First-principles data

DFT-r2SCAN predicts that La8CoRh2Pd (P2/m, monoclinic) has an average partial charge on lanthanum by Bader partitioning of 1.01 e, an average partial charge on cobalt by Bader partitioning of -1.85 e, an average partial charge on rhodium by Bader partitioning of -2.10 e and an average partial charge on palladium by Bader partitioning of -1.99 e. DFT-r2SCAN predicts that Li2Rh3B2 (Pbam) has an average partial charge on lithium by Bader partitioning of 0.85 e, an average partial charge on rhodium by Bader partitioning of -0.52 e and an average partial charge on boron by Bader partitioning of -0.07 e.